First-principles data

Formula, Case, Method, Remark, Result
"amorphous Hf-Lu-O-N (cation ratio Hf:Lu = 80:20, N/(N+O) = 0.5)", -, r2SCAN+rVV10, a learned potential made the glass, "constant-volume specific heat (harmonic approximation, 500 K) 0.281 J g⁻¹ K⁻¹; constant-volume specific heat (harmonic approximation, 600 K) 0.290 J g⁻¹ K⁻¹"
amorphous YO (atomic ratio Y:O = 40:60), "ytterbium on the yttrium site, mean over sites, Fermi level at the valence band's top, against fcc Yb and hcp Y", r2SCAN, the same calculation in HSE06 failed its lab check; a learned potential made the glass, formation energy of the 0 charge state 1.01 eV; formation energy of the -1 charge state 4.13 eV
amorphous Zr63Zn37 oxide, -, r2SCAN+rVV10, a learned potential made the glass, electronic dielectric constant εel 4.56; static dielectric constant 21.5
"amorphous zirconium hafnium aluminum oxide (Hf/(Zr+Hf+Al) = 0.1, Al/(Zr+Hf+Al) = 0.07)", -, r2SCAN+rVV10, a learned potential made the glass, electronic dielectric constant εel 4.51; static dielectric constant 21.3
amorphous SiBCaYOx (Si:B:Ca:Y = 41:29:16:14), -, r2SCAN+rVV10, a learned potential made the glass, "constant-volume specific heat (harmonic approximation, 500 K) 0.875 J g⁻¹ K⁻¹; constant-volume specific heat (harmonic approximation, 600 K) 0.929 J g⁻¹ K⁻¹"
amorphous Ta50Ti26Hf24 oxide, -, r2SCAN+rVV10, a learned potential made the glass, mass density ρm 7.340 g/cm^3; tensile modulus 114.575 GPa; average cation coordination number 5.937; mean bond length ⟨d⟩ 1.998 Å; E_form -3.244 eV per atom
amorphous tin zirconium germanium oxide (Sn₀.₈Zr₀.₁₄Ge₀.₀₆O₂), -, r2SCAN+rVV10, a learned potential made the glass, average Born effective charge of Ge 3.64 e; average Born effective charge of O -2.14 e; average Born effective charge of Sn 4.19 e; average Born effective charge of Zr 5.01 e
"amorphous Si–O–H (71 at.% Si, 10 at.% O and 19 at.% H, 2.207 g/cc)", -, r2SCAN+rVV10, a learned potential made the glass; this method failed its lab check; its conductivities tend to be low, harmonic Allen-Feldman heat conductivity at 300 K 0.601 W/m-K; thermal diffusivity α at 300 K 0.344 mm²/s